Crystal & System & Method & Remark & σ(E_f) over sites, q = -1 [eV] \\
\hline
interstitial Cl in non-crystalline In-Zn oxide of metal ratio In:Zn = 1:2 & Fermi level at the conduction band minimum, against ½Cl2 & HSE06 & a learned potential made the glass; not checked against measurements & 0.26 \\